Task: estimate the LDA on r2SCAN+rVV10 geometries result for a shorted capacitor of polar (Pca21) Hf0.5Zr0.5O2 (001) between Ti-ended TiN(111) electrodes (8 cation planes thick, ordered alloy, rock-salt TiN strained to fit the film, abrupt single-domain model, polarization counted from cubic fluorite, with 1/6 O added for each outermost cation at its top interface) (remark: not checked against measurements).
Answer: energy difference between the polarities (polarized up minus down) 0.04 J/m²

Task: estimate the rev-vdW-DF2 result for adsorbed NH$_3$ on the Al/Ir-terminated (110) surface of IrAl (slab cell with a surface area of 1.02 nm²) (remark: not checked against measurements; at best metastable in rev-vdW-DF2).
Answer: mean adsorption energy per adsorbate (negative if bound) (7.8 per nm²) -0.37 eV

Task: estimate the r2SCAN+rVV10 result for a RuAl(110)/Pca2_1-ZrO$_2$(001)/RuAl(110) heterostructure under short-circuit boundary conditions (8 cation layers, mismatch taken up by straining the CsCl-type RuAl, abrupt interfaces, no domain walls, P = 0 taken at cubic fluorite) (remark: not checked against measurements).
Answer: out-of-plane electric field in the film (negative if it opposes the polarization) 1.0 MV/cm

Q: What does PBEsol on HSE06 geometries give for C$_{\mathrm{Al}}$ in wurtzite AlN (charge 0, spin 1/2, about Cs symmetry, nucleus: Al with 4 N at 1.85 to 1.99 Å, 3.06 Å from the atom with the most spin, mean of 2 alike)?
A: The quadrupole coupling eQVzz/h of ²⁷Al is 6.90 MHz and the net spin on the atom (in its Voronoi cell) is 0.014 electrons.

Q: What does ωB97M-V//r2SCAN+rVV10 give for SiMeCl3 adsorbed on fluorinated α-Al2O3(0001), with 15.3 bridging F per nm² (undissociated, 0.73 molecules/nm²) (remark: not checked against measurements)?
A: The adsorption energy (negative if bound) is -0.36 eV.

Q: What does DFT-r2SCAN give for Cr at the coincidence interface of Cu(111) with Al-terminated α-Al2O3(0001) (one solute atom per 0.72 nm², matched at 13:4 surface cells, rotated by 13.9°, Al2O3 strained by -4.2% and -4.2%) (remark: not checked against measurements; an idealized interface, with no sites tried inside the Al2O3; the cell's two interfaces act on each other across the thin layer; the fracture surfaces are metastable)?
A: The free-surface segregation energy from a substitutional site in bulk Cu (negative if bound) (solute on the Cu fracture surface) is -0.23 eV.

Q: What does rev-vdW-DF2//r2SCAN+rVV10 give for the reaction O(surface) + 2 HF(g) → 2 F(surface) + H2O(g) on clean rutile TiO$_2$(110) surface after O → 2 F exchange at 0.9 O sites per nm² (1.15 nm² slab cell) (remark: not checked against measurements; a rebuilt layer, which a real surface needn't reach; sensitive to the slab's thickness)?
A: The mean reaction energy (from zero up to this coverage) is -1.81 eV.

Task: estimate the ωB97M-V//ωB97X-D3(BJ) result for gaseous norbornadiene (name: bicyclo[2.2.1]hepta-2,5-diene).
Answer: C 2p share of the orbital emptied by vertical ionization 96 % and root-mean-square radius of the orbital emptied by vertical ionization 1.8 Å

Q: What does transition-state theory on optB88-vdW//r2SCAN+rVV10 give for RuO4 adsorbed on dimerized Si(100)-(2×1) surface saturated with one H atom per dimer atom (in-plane cell area 1.18 nm²) (remark: not checked against measurements; a lower, reacted state exists; an electron probably moves on adsorption)?
A: The Arrhenius activation energy of molecular desorption (250 °C) is 0.31 eV, the log10 of the rate constant of molecular desorption in s⁻¹ (150 °C) is 11.4, the log10 of the rate constant of molecular desorption in s⁻¹ (250 °C) is 12.2, the log10 of the rate constant of molecular desorption in s⁻¹ (350 °C) is 12.6 and the log10 of the rate constant of molecular desorption in s⁻¹ (450 °C) is 12.9.

Q: What does r2SCAN molecular dynamics give for one impact of a neutral 48 eV Ar atom on (0001) face of graphite (incident at 90° to the surface plane, undeflected path 0.08 Å from one C and 1.36 Å from a second, both in the topmost layer, target temperature 0 K, depth increasing inward from the highest host atom) (remark: one trajectory, not a mean)?
A: The kinetic energy of the slab (at 0.9 fs) is 0.00 eV, the kinetic energy of the slab (at 5.1 fs) is 0.00 eV, the kinetic energy of the slab (at 9.4 fs) is 0.03 eV, the kinetic energy of the slab (at 14 fs) is 0.86 eV, the kinetic energy of the slab (at 18.3 fs) is 7.73 eV and the kinetic energy of the slab (at 20.5 fs) is 16.18 eV.

Task: estimate the HSE06 + Boltzmann transport with a constant mean free path result for Sc3RuC4 [Immm] (r2SCAN structure, axes a < b < c) (remark: not checked against measurements; the lattice has imaginary phonons at 295 K in one or more functionals).
Answer: transverse orbital magnetoresistance Δρ/ρ (averaged over three axes, with field times mean free path at 100 T nm) 1.8 %, transverse orbital magnetoresistance Δρ/ρ (averaged over three axes, with field times mean free path at 1000 T nm) 41 %, longitudinal orbital magnetoresistance Δρ/ρ (averaged over three axes, with field times mean free path at 100 T nm) 0.72 % and longitudinal orbital magnetoresistance Δρ/ρ (averaged over three axes, with field times mean free path at 1000 T nm) 9.3 %

Q: What does r2SCAN-D4//PBE0-D3(BJ) give for the gas-phase reaction Te(NMe2)2 + NH3 → Te(NH2)(NMe2) + HNMe2 (remark: not checked against measurements; the barrier from the reactants' complex may be much higher)?
A: The activation enthalpy at 298 K (one step, from separated reactants) is 55.1 kJ/mol.

Q: What does RPBE give for diffusion of the interstitial Al along the Σ3 (112)[1-10] symmetric tilt grain boundary in rock-salt TiN (remark: not checked against measurements)?
A: The migration barrier (along [1-10]) is 2.22 eV.

Task: estimate the LAK on r2SCAN geometries result for an In atom (bonded to 5 O; 3.20 Å from the defect) at an O vacancy holding one H (charge -1; as H on metal; the missing O was bonded to 1 In, 1 Ga and 1 Zn; nearest metals In at 1.6 Å, Ga at 1.7 Å, Zn at 2.5 Å, Zn at 2.7 Å and Ga at 3.7 Å) in InGaZnO$_4$ in the amorphous phase (remark: such values missed their lab check, which had only other elements; a learned potential made the glass; metals trap two of the electrons, and in HSE06 such forms are almost never as stable as charge +1).
Answer: quadrupole coupling C_Q of ¹¹⁵In -222 MHz

Q: What does ωB97M-V without VV10//ωB97X-D3(BJ) give for gaseous TeS2 (name: tellurium disulfide)?
A: The dipole moment is 2.35 D.

Q: What does transition-state theory on r2SCAN+rVV10 give for the reaction O-H* + Ru(EtCp)2 → O-Ru(EtCp)* + EtCpH (Ru(EtCp)2 = bis(ethylcyclopentadienyl)ruthenium) at a full inhibitor layer of acetylacetone (enol) (bound by Hacac + OH* → C5H7O2* + H2O; 3.3 per nm²) on amorphous HfO$_2$ with 6.7 OH/nm² (lateral cell area 1.19 nm², under 10 Pa of gas) (remark: not checked against measurements; a higher saddle may lie on the way; a surface atom is drawn up, over an unknown barrier; an unconfirmed saddle; crowded by its periodic images; one patch of a glass that a learned potential made; with estimated vibrations)?
A: The Arrhenius activation energy of the reaction from the adsorbed state (250 °C) is 4.45 eV, the log10 of the prefactor of the reaction from the adsorbed state in s⁻¹ (250 °C) is 12.5 and the log10 of the rate constant of the reaction from the adsorbed state in s⁻¹ (250 °C) is -30.4.